Computed values

YCo2Al2 (space group No. 139) / DFT (r2SCAN) / mean density of states in a window of roughly ±0.2 eV centred on EF: 0.801 states/eV per atom / isotropic shear modulus μ (Hill approximation): 39.43 GPa / E_Hill: 107.1 GPa / elastic constant C11: 169.6 GPa / elastic constant C12: 90.28 GPa / elastic constant C13: 109.0 GPa